Simulation summary

Task: estimate the RPBE//rev-vdW-DF2 result for the reaction Ru(dmbd)(CO)3* + O* → Ru(CH3C(CH)C(CH2)CH3)(CO)3* + OH* on Ru(0001) precovered with 5.0 O per nm² (1.59 nm² cell, dmbd: 2,3-dimethylbutadiene) (remark: the clean surface's cell may differ in width).
Answer: ΔΔE_TS (covered − clean, each vs. gas phase) 1.07 eV

Task: estimate the rev-vdW-DF2 result for the reaction Mo(N(CH3)2)4* → Mo(N(CH3)2)3* + N(CH3)2* on Mo(110) precovered with 24.0 B per nm² (surface cell area 1.75 nm²) (remark: this method missed its lab check on clean surfaces' barriers; the saddle has no imaginary mode on a rigid slab; the surface itself rearranges; the search may have missed a lower arrangement of the layer; the clean surface's value is doubtful).
Answer: ΔΔE_TS (covered − clean, each vs. gas phase) -0.29 eV

Q: What does RPBE//rev-vdW-DF2 give for the reaction H2* → 2 H* on Rh(111) precovered with 1.3 acac per nm² (1.57 nm² cell, acac: acetylacetonate) (remark: the clean surface's cell may differ in width)?
A: The ΔΔE_TS (covered − clean, each vs. gas phase) is 0.05 eV.

Task: estimate the optB88-vdW//rev-vdW-DF2 result for the reaction Cu(hfac)2* → Cu(CF3C(O)CC(CF3)O)(hfac)* + H* on Al-terminated θ-CuAl2(001) precovered with 15.9 Al per nm² (1.83 nm² cell, hfac: hexafluoroacetylacetonate) (remark: the same calculation in rev-vdW-DF2 missed its lab check on clean surfaces' barriers; only an estimate, as no saddle converged; it binds differently on the clean surface).
Answer: ΔΔE_TS (covered − clean, each vs. gas phase) 1.91 eV